[DFT-LDA] TaCuGeSi (P4/nmm, No. 129), with the lattice vectors of HfCuGeSi: density of states within about 0.2 eV of the Fermi level = 0.238 states/eV per atom
[r2SCAN+rVV10] YMn₂Ga₂C (P4/mmm, No. 123): density of states within about 0.2 eV of the Fermi level = 0.356 states/eV per atom, spin polarisation near the Fermi level = 37.05 %, largest spin moment on one atom = 2.704 μB
[SCAN] CaSrGaSi (Amm2, No. 38): density of states within about 0.2 eV of the Fermi level = 0.326 states/eV per atom
[LDA+SOC] TaCu₂ (I4/mmm, No. 139): density of states within about 0.2 eV of the Fermi level = 0.806 states/eV per atom, mean Fermi velocity = 5.295 10⁵ m/s